Task: estimate the LAK on r²SCAN geometries result for an O atom (bonded to 2 In, 1 Ga and 1 Zn; 2.59 Å from the defect) at an O vacancy holding one H (charge +1; as H on metal; the missing O was bonded to 2 In and 2 Zn; nearest metals Zn at 1.8 Å, Zn at 1.8 Å, In at 2.6 Å, In at 2.7 Å and Ga at 2.8 Å) in amorphous phase of InGaZnO4 (270 K/ps quench) (remark: such values missed their lab check; a learned potential made the glass).
Answer: C_Q(¹⁷O) 2.84 MHz